First-principles data

## beta-carborundum, Mgᵢ, in the growth regime where the defect forms most readily
r2SCAN with HSE06 band edges results
remark: further charges may be stable
E_form at the VBM (q = +2): 2.30 eV
E_form at the VBM (q = +1): 4.36 eV
E_form at the VBM (q = 0): 6.55 eV